OFR2 gives BaHfAs2 in R-3m a density of states within about 0.2 eV of the Fermi level of 0.154 states/eV per atom and a mean Fermi velocity of 5.347 10⁵ m/s.
DFT (r2SCAN) gives CaPtGa6 in P4/mmm a formation energy of -0.52 eV/atom.